First-principles data

[DFT-HSE06] Zr on W's site beside an adatom of H in free-standing monolayer 2H-WSe2 (remark: depends on the cell's size; the same atoms are lower as another defect; such values missed their lab check): charge-state transition level (0/+) referenced to the VBM = -0.22 eV, charge-state transition level (0/+) under the CBM = 2.29 eV, position of the +1/0 defect transition level relative to E_vac = -5.69 eV
[rev-vdW-DF2] Re on Zr's site in free-standing monolayer ZrNCl (β) (remark: such values missed their lab check): charge-state transition level (+/2+) referenced to the VBM = 0.37 eV, charge-state transition level (+/2+) under the CBM = 1.54 eV, position of the +2/+1 defect transition level relative to E_vac = -6.51 eV
[DFT-r2SCAN] substitutional N at the O site in low-density amorphous InGaZnO4 (ρ = 5.53 g/cm³), O site originally coordinated by Ga (1.90 Å), two Zn (2.02 and 2.12 Å) and In (2.11 Å) (remark: a learned potential made the glass; not checked against measurements, and a related check on crystals missed; one site in one model): charge-state transition level (-/+) referenced to the VBM = 0.77 eV
[DFT-HSE06] diamond-cubic Ge in Fd-3m, Ir on Ge's site, net spin 0 μB at charge +1 and 1 μB at charge 0: charge-state transition level (0/+) referenced to the VBM = 0.31 eV, charge-state transition level (0/+) under the CBM = 0.48 eV
[r²SCAN with HSE06 band edges] rutile TiO2 in P42/mnm, interstitial Au (remark: a lower state may be missing; spin-orbit coupling matters here, and is left out; less sure for a partly filled d or f shell; the host's gap is unsure): charge-state transition level (+/3+) referenced to the VBM = 1.87 eV, charge-state transition level (+/3+) under the CBM = 1.51 eV
[DD-RSH-CAM] ferroelectric orthorhombic O2Zr, W replacing Zr (remark: spin-orbit coupling matters here, and is left out; less sure for a partly filled d or f shell): charge-state transition level (3-/-) referenced to the VBM = 5.73 eV, charge-state transition level (3-/-) under the CBM = 0.74 eV
[DFT-HSE06] C in #227, complex formed by an Al substitutional and a B substitutional, ground-state configuration in each charge state: charge-state transition level (0/+) referenced to the VBM = 0.03 eV, pressure coefficient of ε(+1/0) − E_V = 2 meV/GPa, shift per unit pressure of the (+1/0) trap depth measured from the conduction band edge, E_C − E_T = 4 meV/GPa
[DFT-HSE06] O-site N in amorphous In-Zn mixed oxide ([In]:[Zn] = 1:3), O site, pre-defect nearest-neighbor distances 2.08 Å (In), 2.11 Å (In), 2.15 Å (Zn), 2.35 Å (In) (remark: a learned potential made the glass; not checked against measurements, and a related check on crystals missed; one site in one model): charge-state transition level (-/+) referenced to the VBM = 2.21 eV
[G₀W₀@r²SCAN + r²SCAN+rVV10 relaxation energies] InP, Mo replacing In (remark: less sure for a partly filled d or f shell; a charge may not be stable; not converged with the cell's size; not checked against measurements): charge-state transition level (-/0) referenced to the VBM = 1.51 eV
[DFT-HSE06] ordered Hf0.5Zr0.5O2 in #4, C replacing O, ordered alloy, substitution at a 2a site surrounded by 2 zirconium, 2 hafnium and 4 oxygen atoms, on average 2.38 Å away (remark: the host's gap may be too narrow): charge-state transition level (3+/4+) referenced to the VBM = 2.96 eV, charge-state transition level (3+/4+) under the CBM = 2.79 eV, charge-state transition level (+/3+) referenced to the VBM = 2.96 eV, charge-state transition level (+/3+) under the CBM = 2.79 eV
[DD-RSH-CAM] ordered Ge0.25Si0.75 in #115, Fe replacing Si, chemically ordered alloy, 2g lattice site, coordination shell of 2 Si and 2 Ge with mean radius 2.38 Å (remark: less sure for a partly filled d or f shell; this method missed its lab check): charge-state transition level (-/0) referenced to the VBM = 0.30 eV, charge-state transition level (-/0) under the CBM = 0.59 eV
[dielectric-dependent range-separated hybrid r²SCAN] Zr-site Ti in free-standing 1T-ZrSe2 single layer (remark: such values missed their lab check): charge-state transition level (-/0) referenced to the VBM = 1.34 eV, charge-state transition level (-/0) under the CBM = 0.48 eV, position of the 0/-1 defect transition level relative to E_vac = -5.16 eV
[DFT-r2SCAN] tetragonal rutile O2Sn, complex formed by a Sn-site vacancy and an interstitial H atom, ground-state configuration in each charge state (remark: not checked against measurements): charge-state transition level (3-/2-) referenced to the VBM = 1.27 eV, pressure coefficient of ε(-2/-3) − E_V = 9 meV/GPa, shift per unit pressure of the (-2/-3) trap depth measured from the conduction band edge, E_C − E_T = 44 meV/GPa
[r²SCAN+rVV10] substitutional defect B_Se in an unsupported InSe sheet one monolayer thick (remark: such values missed their lab check): charge-state transition level (-/0) referenced to the VBM = 1.16 eV, charge-state transition level (-/0) under the CBM = 0.91 eV, position of the 0/-1 defect transition level relative to E_vac = -5.11 eV
[dielectric-dependent range-separated hybrid r²SCAN] substitutional defect W_Si in an unsupported WSi2N4 sheet one monolayer thick (remark: such values missed their lab check): charge-state transition level (0/+) referenced to the VBM = 0.71 eV, charge-state transition level (0/+) under the CBM = 2.55 eV, position of the +1/0 defect transition level relative to E_vac = -5.08 eV, charge-state transition level (-/0) referenced to the VBM = 2.46 eV, charge-state transition level (-/0) under the CBM = 0.80 eV, position of the 0/-1 defect transition level relative to E_vac = -3.33 eV
[DFT-HSE06] 4H-CSi in #186, Nb replacing Si, at a cubic (k) Si lattice site, total spin moment 1 μB in the 0 charge state and 2 μB in the -1 charge state: charge-state transition level (-/0) referenced to the VBM = 2.82 eV, charge-state transition level (-/0) under the CBM = 0.32 eV